Calculated properties

| Crystal | Symmetry | System | Theory | Remark | Result |
|---|---|---|---|---|---|
| single-silanol-terminated (101) surface of α-cristobalite SiO<sub>2</sub> with a hydroxyl density of 4.9 nm⁻² | - | etch step (*NH)SiF3 + HCl(g) → *NH2 + SiClF3(g) (HCl breaking the last Si-N back bond), 1.63 nm² cell | HSE06-D3(BJ)//r2SCAN+rVV10 | the reference surface relaxed to a lower form | calculated E<sub>g</sub> of the thin slab before reaction, surface states included 7.25 eV; HOMO level of the slab before the etch step (E<sub>vac</sub> = 0) -8.71 eV; vacuum-referenced lowest unoccupied eigenvalue of the slab prior to the step -1.47 eV; calculated post-step slab gap (thin slab, incl. surface states, free of gaseous products) 6.97 eV; vacuum-aligned highest occupied level of the product slab, free of gaseous products -8.25 eV; slab LUMO energy vs. vacuum after reaction, with any gas-phase product removed -1.28 eV |
| reactant complex (RC) for the ligand-exchange reaction PtCl2(CO)2 + Ga(CH3)3 → Pt(CH3)Cl(CO)2 + Ga(CH3)2Cl in the gas phase | - | singlet | PW6B95-D3(BJ)//ωB97X-D3(BJ) | not checked against measurements | enthalpy relative to the separated reactants at 298 K -31.7 kJ/mol |
| reaction SiCl4* → SiCl3* + Cl* on Ni-terminated δ-Ni2Si(100) (axes b < a < c) precovered with 5.7 Cl per nm² | - | 1.05 nm² cell | optB88-vdW//rev-vdW-DF2 | the same calculation in rev-vdW-DF2 missed its lab check on clean surfaces' barriers; DFT didn't follow the whole path | energy barrier for the surface reaction from the adsorbed initial state 0.77 eV |
| oxygen vacancy (V_O) close to the interface of gallium-terminated GaAs(001) with HfO<sub>2</sub> | - | 0.1 Å into the GaAs from interface 1, the upper cation-terminated (001) face of GaAs against HfO2, total charge 0, reaction: the O vacancy + H2 → 2 H on its cations | RPBE | one path at one site in one model; not checked against measurements | ΔE‡ (forward) 1.50 eV |
| Nb interstitial inside the layer of free-standing monolayer 2H-WS<sub>2</sub> | - | - | r2SCAN+rVV10 with spin–orbit coupling | the same atoms are lower as another defect; such values missed their lab check | ε(+/0) − E<sub>v</sub> 0.03 eV; E<sub>c</sub> − ε(+/0) 1.68 eV; (+1/0) charge transition level relative to the vacuum level -5.69 eV; ε(0/−) − E<sub>v</sub> 1.01 eV; E<sub>c</sub> − ε(0/−) 0.70 eV; (0/-1) charge transition level relative to the vacuum level -4.71 eV |
| monoclinic HfO2 | P21/c | Ti on Hf's site next to interstitial N, net spin 0 μB at charge -1 and 1 μB at charge -2, in a metastable form at charge -2 | HISS | one charge is never the lowest (negative U); one vibration describes it poorly; such values missed their lab check | Huang–Rhys factor in charge state -1, starting from the geometry of charge state -2 40; energy of the effective phonon mode at charge -1, 1D configuration coordinate for the -1/-2 transition 26 meV; Huang–Rhys factor in charge state -2, starting from the geometry of charge state -1 32; energy of the effective phonon mode at charge -2, 1D configuration coordinate for the -1/-2 transition 29 meV; 0 K emission peak width (FWHM) for capture of a CBM electron by the -1 charge state 0.43 eV |
| amorphous In-Zn oxide (In:Zn = 1:3) | - | O atom (bonded to 1 In and 3 Zn; 1.96 Å from the defect) at two interstitial H from a split H2 (charge 0; as one H on metal and a hydroxyl; the metals nearest to either H are Zn at 1.6 Å, Zn at 1.7 Å, Zn at 2.5 Å, Zn at 2.5 Å and In at 2.7 Å) | LAK on r2SCAN geometries | such values missed their lab check; a learned potential made the glass; includes a lasting rearrangement of the glass | ¹⁷O quadrupole coupling constant (C_Q) 4.36 MHz |
| amorphous InGaZnO_x (In/Ga/Zn molar ratio 5/1/3) | - | O atom (bonded to 2 In and 2 Zn; 3.27 Å from the defect) at an O vacancy (charge +2; the missing O was bonded to 1 In and 3 Zn; nearest metals Zn at 2.2 Å, In at 2.2 Å, Zn at 2.3 Å, Zn at 2.3 Å and In at 2.8 Å) | DFT-r2SCAN | not checked against measurements; a learned potential made the glass; without the cell's charged background, about 0.2 eV higher per unit of positive charge; with the core hole its sign may differ | initial-state chemical shift of the O 1s binding energy from its mean in the defect-free film 0.32 eV; O 1s BE shift (initial state only, same atom, defective minus pristine) 0.04 eV |
| reaction Co(Me-amd)2* → Co(CH3NC(CH2)NCH3)(Me-amd)* + H* on Si-terminated CoSi2(111) precovered with 8.1 Cl per nm² | - | 1.49 nm² cell, Me-amd: N,N'-dimethylacetamidinate | harmonic transition-state theory on optB88-vdW//rev-vdW-DF2 | the same calculation in rev-vdW-DF2 missed its lab check on clean surfaces' barriers; the surface itself rearranges; may be too fast, as any rise to the separated fragments isn't counted | log10 of the reactive sticking probability at 300 °C, assuming no blocking by the layer -11.8 |
| a free-standing (101) film of 6 cation layers cut from anatase (I41/amd) TiO2 | - | 2×1 cell, bare, doped with 1 Sr for Ti and 1 O vacancy per 39 Å² cell, dopants in the outermost cation layer | one-shot HSE06 on r2SCAN+rVV10 orbitals and geometries | the same calculation in r2SCAN+rVV10 missed its lab check; includes a lasting rearrangement of the host | segregation energy relative to the film centre, negative if favourable -1.411 eV per Sr |
| CH<sub>2</sub>CH<sub>2</sub>I on CO-precovered Mo(110) (10.7 CO/nm²) | - | 1.12 nm² cell | optB88-vdW//rev-vdW-DF2 | the same calculation in rev-vdW-DF2 missed its lab check on clean surfaces; an adsorbed state may be short-lived | change in adsorbate binding energy from the clean surface (positive = weakened, negative = strengthened) 1.50 eV |
| zinc-blende gallium monoarsenide | #216 | silicon-oxygen pair (SiAs–OAs), charge -1, spin 1/2, about C1 symmetry, nucleus: Si with 4 Ga at 2.37 to 2.42 Å, part of the defect, 4.53 Å from the atom with the most spin | PBEsol on HSE06 geometries | this charge is never the stable one; rough, as it's sensitive to the k-mesh; the isotropic part lacks core polarization | ²⁹Si a<sub>iso</sub> -5.50 MHz; anisotropic HF interaction constant b for ²⁹Si (defined by A∥ = a + 2b) -1.13 MHz |
| the gas-phase oxidative addition Co(CO)3 + CH3OH → CoH(CH3O)(CO)3 | - | - | PW6B95-D3(BJ)//ωB97X-D3(BJ) | the same calculation in ωB97M-V missed its lab check on transition metals' reaction enthalpies; the path may end in a higher isomer of the product | enthalpy change from reactants to products at 298 K 41.2 kJ/mol |
| β-Si<sub>3</sub>N<sub>4</sub>(0001) (NH<sub>2</sub>: 6.0 nm⁻², NH: 6.0 nm⁻²) | - | band of the C-O stretch of CO bonded to Ru (the higher in wavenumber of 2 such; one mode per cell) at the reacting site after the step Ru(dmbd)(CO)3 → Ru(dmbd)(CO)2* + CO (dmbd = 2,3-dimethylbutadiene), 1.5 nm² cell | DFT-PBEsol | such values missed their lab check in r2SCAN+rVV10; the product may have lower forms | harmonic vibrational wavenumber ν̃ 1973 cm-1 |
| amorphous In-Zn oxide (In:Zn = 1:1) | - | O atom (bonded to 3 In and 1 Zn at 2.08 to 2.19 Å), defect-free, quenched sample 7 | HSE06 on r2SCAN geometries | such values missed their lab check; a learned potential made the glass | ¹⁷O quadrupole coupling constant (C_Q) 3.63 MHz |
| amorphous Ga-Zn oxide (Ga:Zn = 1:2) | - | O atom (bonded to 1 Ga and 3 Zn; 2.73 Å from the defect) at interstitial H (charge +1; as a hydroxyl; nearest metals Ga at 2.4 Å, Zn at 2.5 Å, Zn at 2.6 Å, Zn at 2.8 Å and Ga at 2.9 Å) | HSE06 on r2SCAN geometries | such values missed their lab check; a learned potential made the glass; includes a lasting rearrangement of the glass | ¹⁷O quadrupole coupling constant (C_Q) -3.32 MHz |
| gaseous RhMe(CO)2 | - | name: dicarbonyl(methyl)rhodium | G0W0@ωB97X-D3(BJ)//ωB97X-D3(BJ) | not checked against measurements | BE of occupied level 7 (levels counted from the highest, degeneracies grouped) 13.8 eV; BE of occupied level 8 (levels counted from the highest, degeneracies grouped) 15.9 eV; BE of occupied level 9 (levels counted from the highest, degeneracies grouped) 16.3 eV; BE of occupied level 10 (levels counted from the highest, degeneracies grouped) 19.1 eV; BE of occupied level 11 (levels counted from the highest, degeneracies grouped) 21.6 eV; BE of occupied level 12 (levels counted from the highest, degeneracies grouped) 35.0 eV |
| rhombohedral YOF | R-3m | Ni on Y's site | DFT-r2SCAN | - | distance between Ni and its nearest neighbor O in the +2 charge state 1.81 Å; Ni dopant offset from the lattice site at q = +2 0.66 Å; distance between Ni and its nearest neighbor O in the 0 charge state 1.89 Å; Ni dopant offset from the lattice site at q = 0 0.55 Å; distance between Ni and its nearest neighbor O in the -1 charge state 1.99 Å; Ni dopant offset from the lattice site at q = -1 0.51 Å |
| clean AlN(10-10) | - | etch step NF3(g) → 3 F (each on 1 Al) + N (on 1 Al and 1 N), with the surface's Al-N formed, and Al-N, Al-N and Al-N parted (NF3 breaking its N-F bond), 0.93 nm² cell | r2SCAN+rVV10 | crowded by its periodic images | calculated E<sub>g</sub> of the thin slab before reaction, surface states included 3.12 eV; calculated energy gap E<sub>g</sub> of the thin slab with its surface states after reaction, before product desorption 2.31 eV |
| Ta at an Ni site in a-Ni<sub>50</sub>Ta<sub>50</sub> | - | mean over sites | PBEsol on r2SCAN geometries | the same calculation in r2SCAN missed its lab check; a learned potential made the glass; some hops end in hardly any well; only 1 site gave a value; sites were chosen for an easy hop of the host's atom | difference in vacancy-mediated diffusion activation energy from Ni self-diffusion, taken as barrier difference less vacancy binding energy 0.69 eV |
| the gas-phase protolysis Ta(NH2)3Br2 + NH3 → Ta(NH2)4Br + HBr | - | - | ωB97X-D3(BJ) | - | Δ<sub>r</sub>S(298 K, 1 bar) 1.5 J/(mol K); zero-point energy correction to the reaction enthalpy -7.9 kJ/mol |
| Ge(100)-(2×1), with one OH and one H on each dimer, and every OH on the same side of the row | - | O atom (in HO4Ru; bonded to Ru, and to 2 Ge of the surface) of reacted RuO4 (turned into HO4Ru (with H from the slab, on Ge)), coverage 0.78 per nm² | HSE06 ΔSCF on r2SCAN+rVV10 geometries | its lab check passed, but had no case like this; other products may be lower | O 1s core ionization energy (relative to the vacuum level of the surface with no adsorbate, calibrated using one experimental peak) 535.49 eV |
| corundum (aluminum(III) oxide) | - | hafnium-for-aluminum substitution (HfAl), charge -1, no free-carrier scattering, averaged over directions | PBEsol (partly with r2SCAN force constants) + T-matrix and Boltzmann transport | the same calculation in r2SCAN missed its lab check on dopants that give free carriers; the defect's scattering is probably a little low; may not be converged in the phonon mesh | critical defect density n<sub>c</sub> for a 10% loss of lattice thermal conductivity (LTC) at 300 K 9.9e+18 cm^-3; critical defect density n<sub>c</sub> for a 50% loss of lattice thermal conductivity (LTC) at 300 K 1.7e+20 cm^-3 |
| interstitial F in the Ru(10-10) subsurface | - | 1.4 F atoms/nm², most stable site 2.15 to 4.3 Å deep | rev-vdW-DF2 | - | wavenumber ν̃ of the lowest of three localised fluorine vibrations in a static lattice 290 cm-1; intermediate frequency among the three frozen-host vibrational modes of the fluorine atom 423 cm-1; highest of three vibrational eigenfrequencies with only the F atom free to move 518 cm-1 |
| amorphous indium-zinc oxide (5:1 In:Zn) | - | O atom (bonded to 3 In and 1 Zn at 2.05 to 2.23 Å) (the lower in coupling of 2 such), defect-free, quenched sample 7 | DFT-r2SCAN | such values missed their lab check; a learned potential made the glass | ¹⁷O quadrupole coupling constant (C_Q) -2.16 MHz; quadrupole asymmetry parameter η 0.62 |
| amorphous In-Ga-Zn oxide (In:Ga:Zn = 2:3:1) | - | O atom (neighbours In at 2.05 Å (which has 5 O), In at 2.08 Å (6 O), In at 2.13 Å (6 O)), defect-free, quenched sample 5 | r2SCAN ΔSCF | not checked against measurements; a learned potential made the glass | E<sub>B</sub>(O 1s) − ⟨E<sub>B</sub>(O 1s, defect-free film)⟩ -0.82 eV |
| orthorhombic MoN (molybdenum mononitride) | #62 | beryllium in an interstitial position (Be<sub>i</sub>) | DFT-r2SCAN | - | net Bader charge of beryllium 1.61 e; μ(Be) 0 μ_B; relaxation volume ΔV<sub>rel</sub> 6.6 Å³; nearest Be–N separation 1.65 Å |
| aqueous Hf(OH)<sub>3</sub>-OHf(OH)<sub>3</sub> + H<sub>3</sub>PO<sub>4</sub> reaction (Hf–O cleavage, HfO<sub>2</sub> cluster model) | - | 2 further explicit waters, etchant at 1 mol/L, a path on which the metal first binds the new group | LC-ωPBE-D3(BJ)/SMD//B3LYP-D4 | this method missed its lab check; includes the metal's uptake of water; the metal may hold too few waters; forms with a further bridge, which can be much lower, were left out | ΔG(separated reactants → reactant complex) at 25 °C -81.4 kJ/mol; Gibbs energy of activation Δ‡G for TS1 measured from the isolated reactants (formation of the Hf-O bond, 25 °C) -66.3 kJ/mol; relative Gibbs energy of intermediate 1 (bond intact, new group other than H2O on the metal center, 25 °C, separated reactants = 0) -80.7 kJ/mol; G(INT2) − G(separated reactants) at 25 °C (bond intact, new non-aqua ligand on the metal) -130.1 kJ/mol; G(TS3, H transfer) − G(isolated reactants) at 25 °C -118.5 kJ/mol; free-energy change from the separated reactants to the third intermediate at 25 °C (scissile bond intact, incoming non-water group coordinated to the metal) -134.4 kJ/mol |
| excess Nb atom in non-crystalline W<sub>2</sub>C | - | relaxed from the largest voids, mean over sites | PBEsol on r2SCAN geometries | the same calculation in r2SCAN missed its lab check; a learned potential made the glass; some hops end in hardly any well; single hops understate the barrier to diffusion | activation energy of the lowest-barrier elementary jump 2.79 eV |
| trigonal Ta<sub>2</sub>C (ditantalum carbide) | #164 | one O atom captured by the Ta monovacancy, O next to 5 Ta and 1 C, host C displaced off the lattice sites, including the vacancy's formation, O taken from H2O with release of H2, removed Ta referred to the pure element | DFT-r2SCAN | not checked against measurements | solution energy without ZPE correction 4.17 eV; heat of solution with zero-point correction 3.95 eV |
| aqueous conversion of [Zr(C2H4NO2)(OH)2(H2O)3]⁺ (capped trigonal prismatic, singlet, ligand bound by 1 amine N and 1 carboxyl O) to [Zr(C2H4NO2)(OH)2(H2O)4]⁺ (dodecahedral, singlet, ligand bound by 1 amine N and 1 carboxyl O) | - | balanced by liquid water; ligand, in any protonation state: glycinate | ωB97M-V/SMD//B3LYP-D4 with 12 explicit outer waters and a learned potential's vibrations | not checked against measurements; unsure by about 10 kJ/mol | ΔG° at 25 °C 22.0 kJ/mol |
| 4H-carborundum | - | fluorine-chlorine pair (F<sub>i</sub>–Cl<sub>C</sub>), on the hexagonal site of C, net spin 0 μB at charge 0 and 1 μB at charge -1, in a metastable form at charge 0 | DD-r2SCAN | - | ε(0/−) − E<sub>v</sub> 3.00 eV; E<sub>c</sub> − ε(0/−) 0.51 eV |